First-principles data

Calculations on Cd<sub>2</sub>Rb<sub>3</sub>Br<sub>2</sub>F<sub>5</sub> [I4/mmm] with r²SCAN yield a hole self-trapping energy of 0.72 eV and a separation between the STH level and the top of the valence band of 2.32 eV.
Calculations on X1-yttrium oxyorthosilicate with r²SCAN yield a hole self-trapping energy of 0.96 eV and a separation between the STH level and the top of the valence band of 2.61 eV.
Calculations on plumbous chloride (PbCl<sub>2</sub>) [Fm-3m] with r²SCAN yield a hole self-trapping energy of 0.69 eV and a separation between the STH level and the top of the valence band of 2.51 eV.
With r²SCAN, we obtain for BaPbTi2O6 [P4mm] (remark: no self-trapped carrier was found) a hole self-trapping energy of 0.00 eV.